Computed values

a-Ge14S21Se65 by r2SCAN with HSE06's shift (remark: a learned potential made the glass; this method failed a lab check: Tauc gap, between like materials) -> calculated optical band gap (Tauc) 1.800 eV
B13Fe71Ni16 metallic glass by DFT-r2SCAN (remark: a learned potential made the glass) -> mass density ρm 7.650 g cm⁻³, average coordination number Z 12.23, mean bond length ⟨d⟩ 2.495 Å, formation energy per atom (E_form) 0.045 eV/atom
a-Ag5Sb21Si23Te51 by r2SCAN+rVV10 (remark: a learned potential made the glass) -> specific heat capacity in the harmonic approximation at 500 K 0.238 J/g·K, specific heat capacity in the harmonic approximation at 600 K 0.240 J/g·K
a-Hf0.76Sc0.14Si0.1O1.93 by DFT-r2SCAN (remark: a learned potential made the glass) -> zero-frequency dielectric constant 18.119
amorphous Hf-Al-Zr-O (cation ratio Hf:Al:Zr = 66:22:12) by r2SCAN with HSE06's shift (remark: a learned potential made the glass) -> calculated optical band gap (Tauc) 5.437 eV, n(633 nm) 2.026
a-H8N21O7Si64 (density 2.140 g/cm³) by r2SCAN+rVV10 (remark: a learned potential made the glass; this method failed its lab check; its conductivities tend to be low) -> Allen-Feldman thermal conductivity at 600 K 0.714 W/mK
a-Ta0.51Ti0.49O2.255 by r2SCAN+rVV10 (remark: a learned potential made the glass; this method failed its lab check; its conductivities tend to be low) -> Allen-Feldman thermal conductivity at 600 K 0.969 W/mK
amorphous W37Mo26Fe20Si17 by DFT-r2SCAN (remark: a learned potential made the glass; some cells are partly ordered) -> dens. 12.4 g cm⁻³